Simulation summary

## amorphous In-Ga-Zn oxide (In:Ga:Zn = 1:3:6), O atom (neighbours Ga at 1.85 Å (which has 4 O), Ga at 1.85 Å (3 O), In at 2.19 Å (4 O); 2.29 Å from the defect) at an O vacancy holding one H (charge 0; as H on metal; the missing O was bonded to 2 In, 1 Ga and 1 Zn; nearest metals In at 1.9 Å, Zn at 2.0 Å, Ga at 2.6 Å, In at 2.6 Å and Zn at 3.0 Å)
LAK on r2SCAN geometries results
remark: not checked against measurements; a learned potential made the glass; this form is never the stable one in HSE06
contact hyperfine parameter for O-17: -44.2 MHz
smallest-magnitude ¹⁷O A-tensor principal component: -35.1 MHz
principal value of A(¹⁷O) with the second-largest magnitude: -35.3 MHz
largest-magnitude principal value of the ¹⁷O hyperfine tensor: -62.1 MHz

## a-InGaZnO₄ obtained at a quenching rate of 3 K ps⁻¹, O atom (neighbours Ga at 1.82 Å (which has 4 O), Ga at 1.85 Å (3 O), Zn at 2.03 Å (5 O); 3.08 Å from the defect) at an O vacancy (charge +1; the missing O was bonded to 1 In, 1 Ga and 1 Zn; nearest metals Ga at 1.9 Å, In at 2.1 Å, Zn at 2.2 Å, Ga at 3.6 Å and Ga at 3.7 Å)
LAK on r2SCAN geometries results
remark: not checked against measurements; a learned potential made the glass; this form is never the stable one in HSE06
contact hyperfine parameter for O-17: -48.8 MHz
smallest-magnitude ¹⁷O A-tensor principal component: -39.1 MHz
principal value of A(¹⁷O) with the second-largest magnitude: -39.3 MHz
largest-magnitude principal value of the ¹⁷O hyperfine tensor: -68.1 MHz

## amorphous InZnO_x (In/Zn = 1/1), O atom (neighbours Zn at 1.94 Å (which has 4 O), Zn at 1.96 Å (4 O), Zn at 2.04 Å (4 O), Zn at 2.05 Å (4 O); H at 2.23 Å; 2.23 Å from the defect) at interstitial H (charge 0; as H on metal; nearest metals Zn at 1.7 Å, In at 2.1 Å, Zn at 2.4 Å, Zn at 2.9 Å and In at 3.0 Å)
DFT-r2SCAN results
remark: a learned potential made the glass; the structure isn't a minimum in HSE06; this form is never the stable one in HSE06
contact hyperfine parameter for O-17: -48.6 MHz
smallest-magnitude ¹⁷O A-tensor principal component: -26.1 MHz
principal value of A(¹⁷O) with the second-largest magnitude: -26.3 MHz
largest-magnitude principal value of the ¹⁷O hyperfine tensor: -93.3 MHz

## amorphous Ga2O3, O atom (neighbours Ga at 1.85 Å (which has 4 O), Ga at 1.87 Å (4 O), Ga at 1.98 Å (3 O); 2.47 Å from the defect) at an O vacancy (charge +1; the missing O was bonded to 3 Ga; nearest metals Ga at 1.6 Å, Ga at 2.8 Å, Ga at 2.9 Å, Ga at 3.2 Å and Ga at 3.3 Å)
LAK on r2SCAN geometries results
remark: not checked against measurements; a learned potential made the glass; this form is never the stable one in HSE06
contact hyperfine parameter for O-17: -137 MHz
smallest-magnitude ¹⁷O A-tensor principal component: -125 MHz
principal value of A(¹⁷O) with the second-largest magnitude: -125 MHz
largest-magnitude principal value of the ¹⁷O hyperfine tensor: -160 MHz

## amorphous In-Zn oxide (In:Zn = 5:1), O atom (neighbours Zn at 1.97 Å (which has 4 O), In at 2.15 Å (5 O), In at 2.19 Å (5 O), In at 2.34 Å (6 O); 2.63 Å from the defect) at an O vacancy holding two H (charge +1; as two H on metals; the missing O was bonded to 4 In and 1 Zn; nearest metals Zn at 1.9 Å, In at 2.4 Å, In at 2.6 Å, In at 2.8 Å and In at 2.8 Å)
LAK on r2SCAN geometries results
remark: a learned potential made the glass; the structure isn't a minimum in HSE06; this form is never the stable one in HSE06
contact hyperfine parameter for O-17: -18.4 MHz
smallest-magnitude ¹⁷O A-tensor principal component: -8.1 MHz
principal value of A(¹⁷O) with the second-largest magnitude: -8.3 MHz
largest-magnitude principal value of the ¹⁷O hyperfine tensor: -38.7 MHz

## amorphous InZnO_x (In/Zn = 1/2), O atom (neighbours In at 2.08 Å (which has 5 O), In at 2.17 Å (4 O), In at 2.19 Å (5 O); 2.56 Å from the defect) at an O vacancy (charge +1; the missing O was bonded to 2 In and 2 Zn; nearest metals In at 1.7 Å, Zn at 2.2 Å, Zn at 2.5 Å, In at 2.6 Å and Zn at 2.9 Å)
LAK on r2SCAN geometries results
remark: not checked against measurements; a learned potential made the glass; it may ionize in a larger cell; this form is never the stable one in HSE06
contact hyperfine parameter for O-17: -54.9 MHz
smallest-magnitude ¹⁷O A-tensor principal component: -43.6 MHz
principal value of A(¹⁷O) with the second-largest magnitude: -43.8 MHz
largest-magnitude principal value of the ¹⁷O hyperfine tensor: -77.3 MHz

## amorphous indium gallium zinc oxide with an atomic ratio of In:Ga:Zn = 2:3:1, O atom (neighbours Ga at 1.83 Å (which has 3 O), Ga at 1.88 Å (5 O), In at 2.13 Å (5 O); 3.09 Å from the defect) at an O vacancy (charge +1; the missing O was bonded to 2 Ga and 1 Zn; nearest metals Ga at 1.8 Å, Zn at 2.0 Å, In at 2.5 Å, Ga at 3.0 Å and Zn at 3.2 Å)
HSE06 on r2SCAN geometries results
remark: not checked against measurements; a learned potential made the glass; it may ionize in a larger cell; this form is never the stable one in HSE06
contact hyperfine parameter for O-17: -62.4 MHz
smallest-magnitude ¹⁷O A-tensor principal component: -55.6 MHz
principal value of A(¹⁷O) with the second-largest magnitude: -56.1 MHz
largest-magnitude principal value of the ¹⁷O hyperfine tensor: -75.4 MHz

## amorphous indium gallium zinc oxide with an atomic ratio of In:Ga:Zn = 1:1:2, O atom (neighbours Ga at 1.81 Å (which has 3 O), Zn at 1.99 Å (4 O), In at 2.10 Å (6 O); 2.8 Å from the defect) at an O vacancy (charge +1; the missing O was bonded to 2 Ga and 1 Zn; nearest metals Ga at 1.5 Å, Ga at 1.8 Å, Zn at 2.0 Å, In at 3.2 Å and Zn at 3.2 Å)
LAK on r2SCAN geometries results
remark: not checked against measurements; a learned potential made the glass; the structure isn't a minimum in HSE06; this form is never the stable one in HSE06
contact hyperfine parameter for O-17: -23.9 MHz
smallest-magnitude ¹⁷O A-tensor principal component: -12.4 MHz
principal value of A(¹⁷O) with the second-largest magnitude: -13.1 MHz
largest-magnitude principal value of the ¹⁷O hyperfine tensor: -46.2 MHz

## amorphous InZnO_x (In/Zn = 1/3), O atom (neighbours Zn at 1.88 Å (which has 4 O), Zn at 2.04 Å (4 O), In at 2.24 Å (6 O), In at 2.25 Å (5 O); 2.37 Å from the defect) at interstitial H (charge 0; as H on metal; nearest metals Zn at 1.8 Å, Zn at 2.0 Å, In at 2.3 Å, In at 3.0 Å and Zn at 3.1 Å)
LAK on r2SCAN geometries results
remark: a learned potential made the glass; the structure isn't a minimum in HSE06; this form is never the stable one in HSE06
contact hyperfine parameter for O-17: -36.9 MHz
smallest-magnitude ¹⁷O A-tensor principal component: -23.7 MHz
principal value of A(¹⁷O) with the second-largest magnitude: -24.0 MHz
largest-magnitude principal value of the ¹⁷O hyperfine tensor: -63.0 MHz

## amorphous indium gallium zinc oxide with an atomic ratio of In:Ga:Zn = 4:2:3, O atom (neighbours Zn at 1.97 Å (which has 4 O), Zn at 1.98 Å (4 O), In at 2.14 Å (5 O), In at 2.22 Å (5 O); 2.64 Å from the defect) at interstitial H (charge 0; as H on metal; nearest metals Zn at 1.7 Å, In at 2.4 Å, Zn at 3.0 Å, In at 3.2 Å and Zn at 3.2 Å)
LAK on r2SCAN geometries results
remark: a learned potential made the glass; the structure isn't a minimum in HSE06; this form is never the stable one in HSE06
contact hyperfine parameter for O-17: -23.2 MHz
smallest-magnitude ¹⁷O A-tensor principal component: -11.2 MHz
principal value of A(¹⁷O) with the second-largest magnitude: -11.4 MHz
largest-magnitude principal value of the ¹⁷O hyperfine tensor: -47.1 MHz

## amorphous indium gallium zinc oxide with an atomic ratio of In:Ga:Zn = 3:2:1, O atom (neighbours In at 2.06 Å (which has 6 O), In at 2.07 Å (4 O), In at 2.21 Å (6 O); 3.05 Å from the defect) at an O vacancy holding one H (charge 0; as H on metal; the missing O was bonded to 2 In, 1 Ga and 1 Zn; nearest metals Ga at 1.9 Å, In at 2.4 Å, Zn at 2.5 Å, In at 2.6 Å and In at 3.6 Å)
DFT-r2SCAN results
remark: not checked against measurements; a learned potential made the glass; it may ionize in a larger cell; this form is never the stable one in HSE06
contact hyperfine parameter for O-17: -45.8 MHz
smallest-magnitude ¹⁷O A-tensor principal component: -30.6 MHz
principal value of A(¹⁷O) with the second-largest magnitude: -31.0 MHz
largest-magnitude principal value of the ¹⁷O hyperfine tensor: -75.7 MHz

## amorphous indium gallium zinc oxide with an atomic ratio of In:Ga:Zn = 1:4:1, O atom (neighbours Ga at 1.90 Å (which has 4 O), Ga at 1.91 Å (3 O), Zn at 2.07 Å (3 O), Zn at 2.20 Å (4 O); 2.7 Å from the defect) at an O vacancy holding one H (charge 0; as H on metal; the missing O was bonded to 1 In, 1 Ga and 2 Zn; nearest metals Zn at 1.7 Å, Zn at 1.9 Å, Ga at 2.2 Å, In at 2.4 Å and Ga at 3.5 Å)
LAK on r2SCAN geometries results
remark: not checked against measurements; a learned potential made the glass; this form is never the stable one in HSE06
contact hyperfine parameter for O-17: -81.0 MHz
smallest-magnitude ¹⁷O A-tensor principal component: -71.0 MHz
principal value of A(¹⁷O) with the second-largest magnitude: -71.0 MHz
largest-magnitude principal value of the ¹⁷O hyperfine tensor: -102 MHz

## amorphous Ga-Zn oxide (Ga:Zn = 1:2), O atom (neighbours Ga at 1.87 Å (which has 3 O), Zn at 1.94 Å (4 O), Zn at 1.98 Å (4 O), Zn at 2.21 Å (4 O); 3.04 Å from the defect) at an O vacancy (charge +1; the missing O was bonded to 2 Ga and 1 Zn; nearest metals Ga at 1.7 Å, Zn at 1.9 Å, Zn at 2.5 Å, Ga at 3.2 Å and Zn at 3.6 Å)
HSE06 on r2SCAN geometries results
remark: not checked against measurements; a learned potential made the glass; this form is never the stable one in HSE06
contact hyperfine parameter for O-17: -41.8 MHz
smallest-magnitude ¹⁷O A-tensor principal component: -31.3 MHz
principal value of A(¹⁷O) with the second-largest magnitude: -31.6 MHz
largest-magnitude principal value of the ¹⁷O hyperfine tensor: -62.5 MHz

## amorphous indium gallium zinc oxide with an atomic ratio of In:Ga:Zn = 1:1:4, O atom (neighbours Ga at 1.81 Å (which has 3 O), Zn at 2.02 Å (5 O), In at 2.14 Å (5 O); 2.98 Å from the defect) at an O vacancy (charge +1; the missing O was bonded to 2 Ga and 1 Zn; nearest metals Ga at 1.6 Å, Zn at 1.8 Å, Ga at 2.0 Å, Ga at 3.3 Å and Ga at 3.4 Å)
DFT-r2SCAN results
remark: not checked against measurements; a learned potential made the glass; it may ionize in a larger cell; this form is never the stable one in HSE06
contact hyperfine parameter for O-17: -32.4 MHz
smallest-magnitude ¹⁷O A-tensor principal component: -20.9 MHz
principal value of A(¹⁷O) with the second-largest magnitude: -21.0 MHz
largest-magnitude principal value of the ¹⁷O hyperfine tensor: -55.2 MHz

## amorphous InGaO_x (In/Ga = 1/5), O atom (neighbours Ga at 1.81 Å (which has 3 O), In at 2.09 Å (6 O), In at 2.20 Å (6 O); 3.06 Å from the defect) at an O vacancy (charge +1; the missing O was bonded to 1 In and 2 Ga; nearest metals Ga at 1.6 Å, Ga at 1.7 Å, In at 2.6 Å, Ga at 3.3 Å and In at 3.7 Å)
HSE06 on r2SCAN geometries results
remark: not checked against measurements; a learned potential made the glass; this form is never the stable one in HSE06
contact hyperfine parameter for O-17: -25.1 MHz
smallest-magnitude ¹⁷O A-tensor principal component: -16.0 MHz
principal value of A(¹⁷O) with the second-largest magnitude: -16.6 MHz
largest-magnitude principal value of the ¹⁷O hyperfine tensor: -42.7 MHz

## amorphous indium gallium zinc oxide with an atomic ratio of In:Ga:Zn = 1:2:1, O atom (neighbours Ga at 1.85 Å (which has 4 O), Zn at 1.94 Å (5 O), In at 2.10 Å (6 O); H at 2.10 Å; 2.1 Å from the defect) at interstitial H (charge 0; as unbonded H; nearest metals Zn at 2.3 Å, Ga at 2.5 Å, Zn at 2.7 Å, Ga at 2.7 Å and In at 2.7 Å)
LAK on r2SCAN geometries results
remark: a learned potential made the glass; this form is never the stable one in HSE06
contact hyperfine parameter for O-17: -76.0 MHz
smallest-magnitude ¹⁷O A-tensor principal component: -57.0 MHz
principal value of A(¹⁷O) with the second-largest magnitude: -57.0 MHz
largest-magnitude principal value of the ¹⁷O hyperfine tensor: -115 MHz

## amorphous indium gallium zinc oxide with an atomic ratio of In:Ga:Zn = 2:1:2, O atom (neighbours Ga at 1.86 Å (which has 4 O), Ga at 1.86 Å (3 O), In at 2.18 Å (6 O); 5.42 Å from the defect) at an O vacancy holding one H (charge 0; as H on metal; the missing O was bonded to 2 In and 2 Zn; nearest metals Zn at 1.9 Å, In at 2.1 Å, In at 2.3 Å, Zn at 2.4 Å and Ga at 2.7 Å)
LAK on r2SCAN geometries results
remark: not checked against measurements; a learned potential made the glass; it may ionize in a larger cell; this form is never the stable one in HSE06
contact hyperfine parameter for O-17: -61.3 MHz
smallest-magnitude ¹⁷O A-tensor principal component: -49.7 MHz
principal value of A(¹⁷O) with the second-largest magnitude: -49.9 MHz
largest-magnitude principal value of the ¹⁷O hyperfine tensor: -84.2 MHz

## amorphous GaZnO_x (Ga/Zn = 2/1), O atom (neighbours Ga at 1.83 Å (which has 5 O), Ga at 1.83 Å (3 O), Zn at 1.97 Å (3 O); 2.46 Å from the defect) at an O vacancy holding two H (charge +1; as two H on metals; the missing O was bonded to 2 Ga and 1 Zn; nearest metals Zn at 1.8 Å, Ga at 1.9 Å, Ga at 2.2 Å, Ga at 3.0 Å and Ga at 3.3 Å)
LAK on r2SCAN geometries results
remark: a learned potential made the glass; the structure isn't a minimum in HSE06; this form is never the stable one in HSE06
contact hyperfine parameter for O-17: -29.2 MHz
smallest-magnitude ¹⁷O A-tensor principal component: -20.4 MHz
principal value of A(¹⁷O) with the second-largest magnitude: -20.8 MHz
largest-magnitude principal value of the ¹⁷O hyperfine tensor: -46.4 MHz

## amorphous In-Ga-Zn oxide (In:Ga:Zn = 1:3:2), O atom (neighbours Ga at 1.83 Å (which has 4 O), Zn at 1.96 Å (5 O), In at 2.04 Å (4 O); 2.84 Å from the defect) at an O vacancy (charge +1; the missing O was bonded to 2 In, 1 Ga and 1 Zn; nearest metals In at 2.0 Å, In at 2.0 Å, Ga at 2.2 Å, Zn at 2.5 Å and Zn at 3.6 Å)
HSE06 on r2SCAN geometries results
remark: not checked against measurements; a learned potential made the glass; this form is never the stable one in HSE06
contact hyperfine parameter for O-17: -57.0 MHz
smallest-magnitude ¹⁷O A-tensor principal component: -46.0 MHz
principal value of A(¹⁷O) with the second-largest magnitude: -46.1 MHz
largest-magnitude principal value of the ¹⁷O hyperfine tensor: -78.8 MHz

## amorphous indium gallium zinc oxide with an atomic ratio of In:Ga:Zn = 2:1:1, O atom (neighbours Ga at 1.84 Å (which has 4 O), Zn at 2.00 Å (4 O), In at 2.27 Å (5 O), In at 2.29 Å (5 O); 2.46 Å from the defect) at an O vacancy (charge +1; the missing O was bonded to 3 In and 1 Ga; nearest metals In at 1.9 Å, In at 2.0 Å, Ga at 2.4 Å, In at 2.8 Å and Zn at 3.3 Å)
HSE06 on r2SCAN geometries results
remark: not checked against measurements; a learned potential made the glass; it may ionize in a larger cell; this form is never the stable one in HSE06
contact hyperfine parameter for O-17: -70.2 MHz
smallest-magnitude ¹⁷O A-tensor principal component: -62.3 MHz
principal value of A(¹⁷O) with the second-largest magnitude: -62.5 MHz
largest-magnitude principal value of the ¹⁷O hyperfine tensor: -85.8 MHz

## amorphous indium gallium zinc oxide with an atomic ratio of In:Ga:Zn = 5:1:3, O atom (neighbours Ga at 1.84 Å (which has 3 O), Zn at 2.03 Å (4 O), Zn at 2.11 Å (4 O), In at 2.32 Å (5 O); 2.86 Å from the defect) at an O vacancy (charge +1; the missing O was bonded to 2 In, 1 Ga and 1 Zn; nearest metals Ga at 2.1 Å, In at 2.2 Å, In at 2.5 Å, Zn at 2.5 Å and In at 3.5 Å)
HSE06 on r2SCAN geometries results
remark: not checked against measurements; a learned potential made the glass; the structure isn't a minimum in HSE06; it may ionize in a larger cell; this form is never the stable one in HSE06
contact hyperfine parameter for O-17: -70.4 MHz
smallest-magnitude ¹⁷O A-tensor principal component: -59.5 MHz
principal value of A(¹⁷O) with the second-largest magnitude: -60.1 MHz
largest-magnitude principal value of the ¹⁷O hyperfine tensor: -91.7 MHz

## amorphous indium gallium zinc oxide with an atomic ratio of In:Ga:Zn = 2:1:3, O atom (neighbours Ga at 1.81 Å (which has 3 O), In at 2.12 Å (6 O), Ga at 2.12 Å (5 O); 5.46 Å from the defect) at an O vacancy holding one H (charge 0; as H on metal; the missing O was bonded to 1 In and 3 Zn; nearest metals Zn at 1.9 Å, Zn at 2.2 Å, In at 2.2 Å, Zn at 2.4 Å and Zn at 3.2 Å)
HSE06 on r2SCAN geometries results
remark: not checked against measurements; a learned potential made the glass; it may ionize in a larger cell; this form is never the stable one in HSE06
contact hyperfine parameter for O-17: -41.0 MHz
smallest-magnitude ¹⁷O A-tensor principal component: -27.8 MHz
principal value of A(¹⁷O) with the second-largest magnitude: -28.8 MHz
largest-magnitude principal value of the ¹⁷O hyperfine tensor: -66.4 MHz

## amorphous InGaO_x (In/Ga = 1/1), O atom (neighbours Ga at 1.86 Å (which has 3 O), In at 2.20 Å (6 O), In at 2.21 Å (6 O), In at 2.40 Å (6 O); 3.1 Å from the defect) at an O vacancy (charge +1; the missing O was bonded to 1 In and 2 Ga; nearest metals Ga at 1.7 Å, In at 1.9 Å, Ga at 2.6 Å, Ga at 3.3 Å and In at 3.4 Å)
LAK on r2SCAN geometries results
remark: not checked against measurements; a learned potential made the glass; this form is never the stable one in HSE06
contact hyperfine parameter for O-17: -25.1 MHz
smallest-magnitude ¹⁷O A-tensor principal component: -17.9 MHz
principal value of A(¹⁷O) with the second-largest magnitude: -18.1 MHz
largest-magnitude principal value of the ¹⁷O hyperfine tensor: -39.4 MHz

## amorphous GaZnO_x (Ga/Zn = 1/1), O atom (neighbours Ga at 1.90 Å (which has 4 O), Zn at 1.95 Å (3 O), Zn at 2.03 Å (4 O), Zn at 2.14 Å (4 O); 3.86 Å from the defect) at an O vacancy holding one H (charge 0; as H on metal; the missing O was bonded to 2 Ga and 1 Zn; nearest metals Ga at 1.6 Å, Ga at 1.9 Å, Zn at 2.5 Å, Zn at 3.0 Å and Zn at 3.3 Å)
HSE06 on r2SCAN geometries results
remark: not checked against measurements; a learned potential made the glass; this form is never the stable one in HSE06
contact hyperfine parameter for O-17: -26.0 MHz
smallest-magnitude ¹⁷O A-tensor principal component: -17.9 MHz
principal value of A(¹⁷O) with the second-largest magnitude: -18.0 MHz
largest-magnitude principal value of the ¹⁷O hyperfine tensor: -42.1 MHz

## amorphous GaZnO_x (Ga/Zn = 1/5), O atom (neighbours Ga at 1.83 Å (which has 3 O), Zn at 1.99 Å (4 O), Zn at 2.06 Å (4 O), Zn at 2.11 Å (4 O); 3.25 Å from the defect) at an O vacancy (charge +1; the missing O was bonded to 1 Ga and 3 Zn; nearest metals Ga at 1.8 Å, Zn at 2.3 Å, Zn at 2.3 Å, Zn at 2.4 Å and Zn at 3.5 Å)
DFT-r2SCAN results
remark: not checked against measurements; a learned potential made the glass; this form is never the stable one in HSE06
contact hyperfine parameter for O-17: -28.4 MHz
smallest-magnitude ¹⁷O A-tensor principal component: -19.8 MHz
principal value of A(¹⁷O) with the second-largest magnitude: -20.0 MHz
largest-magnitude principal value of the ¹⁷O hyperfine tensor: -45.3 MHz

## amorphous InZnO_x (In/Zn = 1/5), O atom (neighbours Zn at 1.97 Å (which has 4 O), Zn at 2.02 Å (4 O), Zn at 2.04 Å (4 O), Zn at 2.12 Å (3 O); 2.35 Å from the defect) with the most spin in its sphere at an O vacancy holding two H (charge +1; as two H on metals; the missing O was bonded to 4 Zn; nearest metals Zn at 1.8 Å, Zn at 1.9 Å, Zn at 2.3 Å, Zn at 2.4 Å and Zn at 3.1 Å)
DFT-r2SCAN results
remark: a learned potential made the glass; the structure isn't a minimum in HSE06; this form is never the stable one in HSE06
contact hyperfine parameter for O-17: -37.0 MHz
smallest-magnitude ¹⁷O A-tensor principal component: -9.0 MHz
principal value of A(¹⁷O) with the second-largest magnitude: -9.0 MHz
largest-magnitude principal value of the ¹⁷O hyperfine tensor: -92.0 MHz